{"formula": "BaSrCa2Se4", "sg": "P2/m", "case": "(31-1) surface, ending in BaSrCa2Se4 over BaSrCa2Se4, from the bulk band edges", "xc": "HSE", "electron affinity [eV]": 2.27}
{"formula": "cristobalite-like GeSe2", "sg": "I-42d", "case": "antisite germanium on the selenium sublattice (GeSe)", "xc": "HSE", "remark": "further charges may be stable", "transition level above valence band (+2/0) [eV]": 0.60, "transition level below conduction band (+2/0) [eV]": 1.86, "transition level above valence band (0/-2) [eV]": 1.71, "transition level below conduction band (0/-2) [eV]": 0.75}
{"formula": "cubic ReO3", "sg": "Pm-3m", "case": "(110) surface, ending in half a plane of O over ReO", "xc": "r²SCAN", "outer atoms move out from slab middle (O) [Å]": 0.00}
{"formula": "BiLaO4 (021) surface", "sg": "C2/c", "case": "outermost layer a half-occupied layer of O, subsurface O, a half-occupied layer of O and O, from the bulk band edges", "xc": "HSE", "ionization energy [eV]": 7.24}
{"formula": "C15 Co2Ta (110) surface", "case": "outermost layer a half-occupied layer of Co, subsurface TaCo", "xc": "r²SCAN", "work function [eV]": 4.39}
{"formula": "CuAgS", "sg": "Cmcm", "case": "phosphorus incorporated on the sulfur sublattice (PS), under the most favorable growth conditions for the defect", "xc": "r2SCAN with HSE06 band edges", "formation energy with Fermi level in mid gap [eV]": 1.01}
{"formula": "ordered Ga1.5Al0.5O3", "sg": "R-3", "case": "magnesium incorporated on the aluminum sublattice (MgAl)", "xc": "r2SCAN with HSE06 band edges", "zero phonon line (electron capture at charge 0) [eV]": 4.14, "relaxation energy (electron capture at charge 0) [eV]": 1.29, "mean phonon energy (electron capture at charge 0) [meV]": 58, "lower bound on the Huang Rhys factor (electron capture at charge 0)": 22.4, "classical barrier to nonradiative capture (electron capture at charge 0) [eV]": 1.58, "emission peak if radiative (electron capture at charge 0) [eV]": 2.85}
{"formula": "CdMg2O3", "sg": "P-3m1", "case": "lithium incorporated on the cadmium sublattice (LiCd), under the most favorable growth conditions for the defect", "xc": "r2SCAN with HSE06 band edges", "formation energy with Fermi level at valence band top (charge +1) [eV]": 0.84, "formation energy with Fermi level at valence band top (charge 0) [eV]": 1.19, "formation energy with Fermi level at valence band top (charge -1) [eV]": 1.87}
{"formula": "cubic antiperovskite BiCa3N", "case": "bismuth self-interstitial (Bi(i)), under the most favorable growth conditions for the defect", "xc": "r2SCAN with HSE06 band edges", "formation energy with Fermi level in mid gap [eV]": 4.71}
{"formula": "MgCd2ZnSe4", "sg": "I-4", "case": "Li on Cd's site, site 2c at 0 0.5 0.25, in the growth that favours it most", "xc": "r2SCAN+rVV10 with HSE06 band edges", "remark": "further charges may be stable", "formation energy with Fermi level in mid gap [eV]": 0.31}
{"formula": "monoclinic ZrO2", "sg": "P2_1/c", "case": "niobium–oxygen complex (Nb(Zr)–O(i))", "xc": "HSE", "remark": "Nb_Zr–O_i(+1) is lower with its parts further apart", "metastable transition level above valence band (+1/0) [eV]": 2.47, "metastable transition level below conduction band (+1/0) [eV]": 2.74}
{"formula": "thoreaulite (Ta2SnO6)", "case": "nickel incorporated on the tantalum sublattice (NiTa)", "xc": "r2SCAN with HSE06 band edges", "transition level above valence band (-2/-3) [eV]": 0.42, "transition level below conduction band (-2/-3) [eV]": 2.62}
{"formula": "TmCoSn", "sg": "Pnma", "case": "(001) surface, ending in Tm over Sn", "xc": "r²SCAN", "work function [eV]": 2.45}
{"formula": "cubic perovskite NbSrO3", "sg": "Pm-3m", "case": "dilute solid solution of manganese", "xc": "r²SCAN", "remark": "it replaces Nb", "heat of solution at saturation [eV]": 0.42, "change of volume [Å³ per solute atom]": -0.8, "solute moment [μB]": 4.1}
{"formula": "AgZnGaTe3", "sg": "Cm, #8", "case": "Ho incorporated on the Ag sublattice", "xc": "HSE", "remark": "further charges may be stable; 4f levels left out", "transition level above valence band (+2/0) [eV]": 0.80, "transition level below conduction band (+2/0) [eV]": 0.18}
{"formula": "alpha-ZnP2O6 (110) surface", "sg": "C2/c", "case": "outermost layer O, subsurface ZnO, from the bulk band edges", "xc": "r²SCAN", "electron affinity [eV]": 2.51}
{"formula": "ScBa3Te5 (10-11) surface", "sg": "P6_3/mcm", "case": "outermost layer Ba, subsurface Te and, on the other side, outermost layer ScTe2, subsurface Ba", "xc": "r2SCAN+rVV10", "mean surface energy [J/m²]": 0.60, "mean tensile surface stress averaged over directions [N/m]": 0.4}
{"formula": "HgAg2GeS4", "sg": "Pc", "case": "vacancy on the germanium sublattice (VGe)", "xc": "HSE", "remark": "further charges may be stable", "transition level above valence band (+2/0) [eV]": 1.04, "transition level below conduction band (+2/0) [eV]": 0.49, "transition level above valence band (0/-2) [eV]": 1.12, "transition level below conduction band (0/-2) [eV]": 0.41}
{"formula": "AlPd2 (001) surface", "sg": "Pnma", "case": "outermost layer Pd, subsurface Al", "xc": "r²SCAN", "surface energy [J/m2]": 1.79}
{"formula": "HfZr3O8", "sg": "P1", "case": "Nb on Zr's site, site 1a at 0.53 1.0 0.5", "xc": "HSE", "transition level above valence band (+1/0) [eV]": 3.68, "transition level below conduction band (+1/0) [eV]": 1.88, "transition level above valence band (0/-1) [eV]": 4.23, "transition level below conduction band (0/-1) [eV]": 1.32}
{"formula": "SnHf3Sr4O12", "sg": "P-1", "case": "nitrogen incorporated on the oxygen sublattice (NO), on the 2i (0.22, 0.28, 0.46) site", "xc": "DD-RSH-CAM", "transition level above valence band (+1/0) [eV]": 2.53, "transition level below conduction band (+1/0) [eV]": 4.74, "transition level above valence band (0/-1) [eV]": 3.28, "transition level below conduction band (0/-1) [eV]": 3.99}
{"formula": "cooperite (PtS)", "case": "selenium incorporated on the sulfur sublattice (SeS), under the most favorable growth conditions for the defect", "xc": "r2SCAN with HSE06 band edges", "formation energy with Fermi level in mid gap [eV]": 0.21}
{"formula": "perovskite NiNaF3 (100) surface", "case": "outermost layer 2 F, subsurface Na, from the bulk band edges", "xc": "HSE", "electron affinity [eV]": 2.24}
{"formula": "ordered Mg0.5Cd0.5SiP2", "sg": "I-4", "case": "carbon incorporated on the phosphorus sublattice (CP)", "xc": "HSE", "remark": "further charges may be stable", "transition level above valence band (0/-1) [eV]": 0.29, "transition level below conduction band (0/-1) [eV]": 1.83}
{"formula": "Sr2GaSbO6", "sg": "I4/m", "case": "Li on Sr's site", "xc": "r2SCAN with HSE06 band edges", "remark": "further charges may be stable", "zero phonon line (electron capture at charge 0) [eV]": 2.44, "relaxation energy (electron capture at charge 0) [eV]": 1.00, "mean phonon energy (electron capture at charge 0) [meV]": 55, "lower bound on the Huang Rhys factor (electron capture at charge 0)": 18.2, "classical barrier to nonradiative capture (electron capture at charge 0) [eV]": 0.52, "emission peak if radiative (electron capture at charge 0) [eV]": 1.44}
{"formula": "Ir0.746Au0.254", "sg": "Fm-3m", "case": "random-alloy phase", "xc": "r²SCAN", "volume [Å³/atom]": 15.0}
{"formula": "SnCdAg2Se2S2 (112) surface", "sg": "Fmm2", "case": "outermost layer SnCdAg2Se2S2, subsurface SnCdAg2Se2S2, from the bulk band edges", "xc": "r2SCAN+rVV10", "electron affinity [eV]": 5.47}
{"formula": "Ti2BaAs2O (100) surface", "sg": "P4/mmm", "case": "outermost layer a half-occupied layer of TiAs2, subsurface BaTiO", "xc": "r²SCAN", "surface energy [J/m2]": 1.08}
{"formula": "Zr2Se0.25S0.75", "sg": "Pnnm", "case": "random-alloy phase", "xc": "r²SCAN", "mean nearest neighbour distances (Zr–Se) [Å]": 2.76, "mean nearest neighbour distances (Zr–S) [Å]": 2.71}
{"formula": "wurtzite-stannite Cu2ZnGeS4", "sg": "Pmn21", "case": "Ge on Zn's site", "xc": "r2SCAN with HSE06 band edges", "remark": "further charges may be stable", "emission width at 300 K (electron capture at charge +1) [eV]": 0.31}
{"formula": "α-Al2O3", "case": "silicon incorporated on the aluminum sublattice (SiAl)", "xc": "HSE", "remark": "some electrons of Si_Al(-3) may be the host's own", "net spin moment (charge -3) [μB]": 0}
{"formula": "MgYb2S4 (110) surface", "sg": "Fd-3m", "case": "outermost layer YbS1.5 (out of YbS2), subsurface YbMgS2, from the bulk band edges", "xc": "r²SCAN", "ionization energy [eV]": 5.47}